First-principles data

We ran r2SCAN on dilute Zr_W in hP12-tungsten diboride (space group P6₃/mmc, No. 194) (remark: with a chemical potential of -0.51 eV for the replaced atom) and found that its solution energy relative to the elemental solute is -1.52 eV.
When W on C's site in 4H-SiC (space group P63mc) (site 2b at 1/3 2/3 0.44) is calculated with r2SCAN with HSE06 band edges (remark: further charges may be stable), the FWHM at room temperature of the luminescence from electron capture by a centre of charge +2 is 0.51 eV.
When Te_C in cubic diamond (carbon) (optimal growth conditions for forming the defect) is calculated with r2SCAN with HSE06 band edges, the formation energy ΔEf with the Fermi level at the center of the bandgap is 18.69 eV.
When sodium zirconium chloride (space group R3̄, No. 148) is calculated with r2SCAN+rVV10, the V/N is 25.5 Å3/atom.
We ran r2SCAN+rVV10 with HSE06 band edges on Sn_As in SbAsSe₃ (space group Pnma, No. 62) (remark: further charges may be stable) and found that its full width at half maximum of the emission band at room temperature for hole capture at charge -1 is 0.24 eV.
When F_S in Ag₂CdZn₃Ga₂S₈ (space group P1, No. 1) (site 1a: 0.85 0.82 0.74) is calculated with r2SCAN with HSE06 band edges, the zero-phonon line for hole capture in charge state -1 is 1.73 eV, the lattice relaxation energy for hole capture by the -1 charge state is 0.51 eV, the mean phonon energy ħω for hole capture at q = -1 is 27 meV, the Huang–Rhys factor S (lower bound, hole capture, q = -1) is 18.6, the classical activation barrier to radiationless hole capture at a centre of charge -1 is 0.74 eV and the Eem (radiative h⁺ capture, initial charge -1) is 1.23 eV.
When a NiAs-type titanium monoantimonide(0001) slab (top layer a half layer of Sb, then Ti) is calculated with r2SCAN, the direction-averaged surface stress (tensile positive) is 0.9 N/m.
We ran r2SCAN+rVV10 on a lead tetrafluoroberyllate(100) slab (space group Pnma, No. 62) (top layer Pb, then F, from the bulk band edges) and found that its CBM depth below vacuum is 0.74 eV.
When a tribarium diphosphide(110) slab (space group I4̄2d, No. 122) (top layer a half layer of P, then Ba) is calculated with r2SCAN+rVV10, the avg. surface energy γs is 0.73 J/m^2, the E − E_VBM of occupied surface states is 0.28 eV and the average of the principal surface stresses (mean of both faces, tension positive) is -0.2 N/m.
We ran r2SCAN with HSE06 band edges on Li_Ca in calcium pyrovanadate (space group C2/m, No. 12) (optimal growth conditions for forming the defect) and found that its ΔEf(q = +1) with the Fermi energy at the VBM is 3.04 eV, its ΔEf(q = 0) with the Fermi energy at the VBM is 2.37 eV and its ΔEf(q = -1) with the Fermi energy at the VBM is 3.43 eV.
When O vacancy in CaAg2O4 (space group I41/a) (in equilibrium with the phases into which the crystal would decompose) is calculated with r2SCAN with HSE06 band edges, the ΔEf(q = +2) with the Fermi energy at the VBM is -0.80 eV, the ΔEf(q = +1) with the Fermi energy at the VBM is -0.08 eV, the ΔEf(q = 0) with the Fermi energy at the VBM is 1.21 eV, the ΔEf(q = -1) with the Fermi energy at the VBM is 3.49 eV and the ΔEf(q = -2) with the Fermi energy at the VBM is 6.71 eV.
When a Ti₂Pd₂InBi(211) slab (space group I4̄2d, No. 122) (top layer TiIn, then Pd and TiIn, from the bulk band edges) is calculated with r2SCAN, the ionization potential (IP) is 4.37 eV.
When a randomly mixed alloy of Sc₀.₇₅V₀.₂₅Ni₂Sn (space group Fm3̄m, No. 225) is calculated with r2SCAN, the E_form is -0.45 eV atom⁻¹.
When V_Zn in orthorhombic BaZn₂As₂ (crystallographic site 4c, frac. coords. [0.1, 0.25, 0.05]) is calculated with r2SCAN with HSE06 band edges, the (0/−1) charge transition level above the VBM is 0.01 eV, the (0/−1) charge transition level below the CBM is 0.77 eV, the (−1/−2) charge transition level above the VBM is 0.04 eV and the (−1/−2) charge transition level below the CBM is 0.74 eV.
We ran r2SCAN on the (100) surface of Co2TaAl (space group Fm-3m) (ending in half a plane of Co over TaAl) and found that its surface energy σ is 3.27 J/m^2.
We ran HSE06 on Fᵢ-S_O in monoclinic hafnium dioxide (space group P2₁/c, No. 14) (remark: S_O–F_i(+3) can rearrange into a lower defect; S_O–F_i can rearrange into a lower defect; the host may rearrange around S_O–F_i(+3); F_i can rearrange into a lower defect) and found that its complex binding energy for (S_O-Fᵢ)••• formed from S_O•••• + Fᵢ′ (energy released on pairing) is 2.31 eV.